Calculations on MoCo23Rh24As24 (Pm) with DFT-r2SCAN yield a shear modulus G of 56 GPa and a Young modulus of 154 GPa.